Calculations on a Zn atom (with a share of the trapped electrons; neighbours O at 2.05, 2.07 and 2.13 Å; nearest metal Ga at 2.46 Å; 1.16 Å from the defect) at an O vacancy (charge 0; the missing O was bonded to 1 Ga and 3 Zn; nearest metals Zn at 1.2 Å, Ga at 1.9 Å, Zn at 2.3 Å, Zn at 2.6 Å and Zn at 3.6 Å) in amorphous indium gallium zinc oxide with an atomic ratio of In:Ga:Zn = 2:1:2 with LAK on r2SCAN geometries (remark: such values missed their lab check; a learned potential made the glass) yield a quadrupole coupling C_Q of ⁶⁷Zn of 31.9 MHz and a field-gradient asymmetry η of 0.34.

With HSE06 on r2SCAN geometries, we obtain for a Zn atom (bonded to 5 O at 2.00 to 2.20 Å) in amorphous In-Zn-O with In:Zn = 2:1 (defect-free, quenched sample 7) (remark: such values missed their lab check; a learned potential made the glass) a quadrupole coupling C_Q of ⁶⁷Zn of -12.7 MHz.

With r²SCAN, we obtain for a Zn atom (bonded to 4 O at 1.91 to 2.10 Å) in amorphous Ga-Zn-O with Ga:Zn = 1:2 (defect-free, quenched sample 4) (remark: such values missed their lab check; a learned potential made the glass) a quadrupole coupling C_Q of ⁶⁷Zn of 34.1 MHz and a field-gradient asymmetry η of 0.41.

Calculations on a Zn atom (bonded to 4 O; 2.58 Å from the defect) at interstitial H (charge -1; as a hydroxyl; nearest metals Zn at 2.6 Å, In at 2.7 Å, Ga at 2.8 Å, In at 2.9 Å and In at 2.9 Å) in amorphous indium gallium zinc oxide with an atomic ratio of In:Ga:Zn = 5:1:6 with HSE06 on r2SCAN geometries (remark: such values missed their lab check; a learned potential made the glass; it may ionize in a larger cell; metals trap two of the electrons, and in HSE06 such forms are almost never as stable as charge +1) yield a quadrupole coupling C_Q of ⁶⁷Zn of -19.9 MHz.

With LAK on r2SCAN geometries, we obtain for a Zn atom (bonded to 4 O; 3.33 Å from the defect) at an O vacancy holding one H (charge -1; as H on metal; the missing O was bonded to 1 Ga and 3 Zn; nearest metals Zn at 1.7 Å, Ga at 1.7 Å, Zn at 1.8 Å, Zn at 2.1 Å and Zn at 3.7 Å) in amorphous Ga-Zn-O with Ga:Zn = 1:1 (remark: such values missed their lab check; a learned potential made the glass; it may ionize in a larger cell; metals trap two of the electrons) a quadrupole coupling C_Q of ⁶⁷Zn of -21.1 MHz.

With r²SCAN, we obtain for a Zn atom (bonded to 5 O; 3.31 Å from the defect) at an O vacancy holding one H (charge -1; as H on metal; the missing O was bonded to 2 In and 1 Ga; nearest metals In at 1.9 Å, Ga at 1.9 Å, In at 2.4 Å, Zn at 2.6 Å and Zn at 3.3 Å) in amorphous indium gallium zinc oxide with an atomic ratio of In:Ga:Zn = 2:1:3 (remark: such values missed their lab check; a learned potential made the glass; it may ionize in a larger cell; metals trap two of the electrons, and in HSE06 such forms are almost never as stable as charge +1; the sign means little, as η is near 1) a quadrupole coupling C_Q of ⁶⁷Zn of -23.1 MHz and a field-gradient asymmetry η of 0.95.

With LAK on r2SCAN geometries, we obtain for a Zn atom (neighbours O at 1.97, 1.99 and 2.00 Å; H at 1.58 Å; nearest metal Zn at 2.91 Å; 1.58 Å from the defect) at an O vacancy holding one H (charge -1; as H on metal; the missing O was bonded to 1 In, 1 Ga and 2 Zn; nearest metals In at 1.7 Å, Zn at 2.1 Å, Zn at 2.2 Å, Ga at 2.6 Å and Ga at 3.5 Å) in amorphous In-Ga-Zn oxide (In:Ga:Zn = 1:1:2) (remark: such values missed their lab check; a learned potential made the glass; metals trap two of the electrons, and in HSE06 such forms are almost never as stable as charge +1) a quadrupole coupling C_Q of ⁶⁷Zn of -19.0 MHz and a field-gradient asymmetry η of 0.23.

Calculations on a Zn atom (bonded to 4 O; 3.04 Å from the defect) at an O vacancy with one H 3.5 Å away (charge -1; as H on metal; the missing O was bonded to 1 In and 3 Zn; the metals nearest to the vacant site are In at 1.6 Å, Zn at 1.9 Å, Zn at 2.6 Å, Zn at 2.6 Å and Zn at 3.0 Å) in amorphous In-Zn-O with In:Zn = 1:5 with LAK on r2SCAN geometries (remark: such values missed their lab check; a learned potential made the glass; metals trap two of the electrons, and in HSE06 such forms are almost never as stable as charge +1; includes a lasting rearrangement of the glass) yield a quadrupole coupling C_Q of ⁶⁷Zn of 26.2 MHz.

Calculations on a Zn atom (bonded to 4 O; 2.84 Å from the defect) at an O vacancy holding two H (charge +2; as one H on metal and a hydroxyl; the missing O was bonded to 2 In and 1 Ga; nearest metals In at 2.0 Å, In at 2.1 Å, Ga at 2.8 Å, Ga at 3.0 Å and Ga at 3.4 Å) in amorphous indium gallium zinc oxide with an atomic ratio of In:Ga:Zn = 3:2:1 with LAK on r2SCAN geometries (remark: such values missed their lab check; a learned potential made the glass; the sign means little, as η is near 1) yield a quadrupole coupling C_Q of ⁶⁷Zn of 22.9 MHz.

Calculations on a Zn atom (bonded to 4 O at 1.94 to 2.11 Å) in amorphous indium gallium zinc oxide with an atomic ratio of In:Ga:Zn = 1:3:6 (defect-free, quenched sample 8) with HSE06 on r2SCAN geometries (remark: such values missed their lab check; a learned potential made the glass) yield a quadrupole coupling C_Q of ⁶⁷Zn of -25.1 MHz.

With r²SCAN, we obtain for a Zn atom (bonded to 3 O; 2.43 Å from the defect) at two interstitial H from a split H2 (charge 0; as one H on metal and a hydroxyl; the metals nearest to either H are In at 1.7 Å, Zn at 2.4 Å, Zn at 2.4 Å, In at 2.8 Å and Zn at 3.4 Å) in low-density amorphous InGaZnO4 (4.75 g/cm³) (remark: such values missed their lab check; a learned potential made the glass; the structure isn't a minimum in HSE06) a quadrupole coupling C_Q of ⁶⁷Zn of -50.3 MHz and a field-gradient asymmetry η of 0.84.

With LAK on r2SCAN geometries, we obtain for a Zn atom (bonded to 5 O; to 4 O without the defect; 3.75 Å from the defect) at interstitial H (charge -1; as H on metal; nearest metals Ga at 1.8 Å, Zn at 1.8 Å, Zn at 2.8 Å, In at 2.9 Å and Ga at 3.1 Å) in amorphous indium gallium zinc oxide with an atomic ratio of In:Ga:Zn = 1:3:2 (remark: such values missed their lab check; a learned potential made the glass; usually not the lowest form at this charge) a quadrupole coupling C_Q of ⁶⁷Zn of 23.3 MHz.

With LAK on r2SCAN geometries, we obtain for a Zn atom (bonded to 4 O; 2.56 Å from the defect) at an O vacancy holding one H (charge +1; as H on metal; the missing O was bonded to 4 Zn; nearest metals Zn at 1.8 Å, Zn at 1.9 Å, Zn at 2.6 Å, Zn at 2.7 Å and Zn at 3.1 Å) in amorphous Ga-Zn-O with Ga:Zn = 1:5 (remark: such values missed their lab check; a learned potential made the glass) a quadrupole coupling C_Q of ⁶⁷Zn of 23.9 MHz.

With HSE06 on r2SCAN geometries, we obtain for a Zn atom (bonded to 4 O at 1.95 to 2.09 Å) in amorphous In-Zn-O with In:Zn = 1:2 (defect-free, quenched sample 3) (remark: such values missed their lab check; a learned potential made the glass) a quadrupole coupling C_Q of ⁶⁷Zn of 22.4 MHz.

With r²SCAN, we obtain for a Zn atom (bonded to 4 O at 1.95 to 2.02 Å) in amorphous In-Zn-O with In:Zn = 5:1 (defect-free, quenched sample 5) (remark: such values missed their lab check; a learned potential made the glass) a quadrupole coupling C_Q of ⁶⁷Zn of 26.2 MHz and a field-gradient asymmetry η of 0.53.

Calculations on a Zn atom (bonded to 5 O; 3.39 Å from the defect) at an O vacancy holding one H (charge +1; as H on metal; the missing O was bonded to 1 In and 3 Zn; nearest metals Zn at 1.8 Å, In at 2.1 Å, Zn at 2.5 Å, Zn at 2.6 Å and Zn at 2.9 Å) in amorphous In-Zn-O with In:Zn = 1:3 with LAK on r2SCAN geometries (remark: such values missed their lab check; a learned potential made the glass; the sign means little, as η is near 1) yield a quadrupole coupling C_Q of ⁶⁷Zn of -20.5 MHz.

With HSE06 on r2SCAN geometries, we obtain for a Zn atom (bonded to 4 O; 3.85 Å from the defect) at an O vacancy with one H 2.3 Å away (charge -1; as H on metal; the missing O was bonded to 1 In and 3 Zn; the metals nearest to the vacant site are In at 1.5 Å, Zn at 1.7 Å, Zn at 1.9 Å, Zn at 2.4 Å and Zn at 3.4 Å) in amorphous In-Zn oxide (In:Zn = 1:1) (remark: such values missed their lab check; a learned potential made the glass; it may ionize in a larger cell; metals trap two of the electrons, and in HSE06 such forms are almost never as stable as charge +1) a quadrupole coupling C_Q of ⁶⁷Zn of -20.3 MHz.

Calculations on a Zn atom (with a share of the trapped electrons; neighbours O at 1.95, 1.99 and 2.05 Å; nearest metal In at 2.54 Å; 4.71 Å from the defect) at interstitial H (charge -1; as a hydroxyl; nearest metals Zn at 2.3 Å, In at 2.6 Å, Ga at 2.8 Å, In at 2.9 Å and Zn at 3.0 Å) in amorphous In-Ga-Zn oxide (In:Ga:Zn = 5:1:3) with LAK on r2SCAN geometries (remark: such values missed their lab check; a learned potential made the glass; it may ionize in a larger cell; metals trap two of the electrons, and in HSE06 such forms are almost never as stable as charge +1) yield a quadrupole coupling C_Q of ⁶⁷Zn of 11.0 MHz and a field-gradient asymmetry η of 0.64.

With HSE06 on r2SCAN geometries, we obtain for a Zn atom (bonded to 5 O at 1.93 to 2.28 Å) in amorphous Ga-Zn oxide (Ga:Zn = 2:1) (defect-free, quenched sample 5) (remark: such values missed their lab check; a learned potential made the glass; the sign means little, as η is near 1) a quadrupole coupling C_Q of ⁶⁷Zn of -34.4 MHz.

Calculations on a Zn atom (bonded to 4 O; 3.83 Å from the defect) at interstitial H (charge +1; as a hydroxyl; nearest metals In at 2.5 Å, Ga at 2.5 Å, In at 2.6 Å, In at 2.7 Å and Zn at 2.8 Å) in amorphous indium gallium zinc oxide with an atomic ratio of In:Ga:Zn = 3:1:2 with LAK on r2SCAN geometries (remark: such values missed their lab check; a learned potential made the glass; the sign means little, as η is near 1) yield a quadrupole coupling C_Q of ⁶⁷Zn of -18.7 MHz.

Calculations on a Zn atom (bonded to 5 O; 3.40 Å from the defect) at an O vacancy holding one H (charge -1; as H on metal; the missing O was bonded to 1 Ga and 2 Zn; nearest metals Ga at 1.6 Å, Zn at 1.7 Å, Zn at 2.3 Å, Zn at 3.1 Å and Zn at 3.2 Å) in amorphous indium gallium zinc oxide with an atomic ratio of In:Ga:Zn = 1:1:4 with HSE06 on r2SCAN geometries (remark: such values missed their lab check; a learned potential made the glass; metals trap two of the electrons, and in HSE06 such forms are almost never as stable as charge +1) yield a quadrupole coupling C_Q of ⁶⁷Zn of -20.9 MHz.

Calculations on a Zn atom (bonded to 4 O at 1.97 to 2.07 Å) in amorphous In-Ga-Zn oxide (In:Ga:Zn = 1:2:1) (defect-free, quenched sample 5) with r²SCAN (remark: such values missed their lab check; a learned potential made the glass) yield a quadrupole coupling C_Q of ⁶⁷Zn of 16.6 MHz and a field-gradient asymmetry η of 0.32.